[r2SCAN+rVV10] clean (001)-oriented monoclinic HfO2 surface, B atom (bonded to 3 F, and to O of the surface) of intact adsorbed BF3, coverage 0.95 per nm² (remark: the surface is metastable, as it has a lower form; partly dissociated, with a bond stretched by over 18%; at best metastable, as a reacted form is lower; a bond of the surface opens): shortest B–F bond length = 1.32 angstrom, distance from B to its farthest bonded F neighbor = 1.57 angstrom, boron–oxygen bond distance to the surface = 1.40 angstrom, z coordinate relative to the highest non-hydrogen atom of the slab without adsorbate = 1.0 angstrom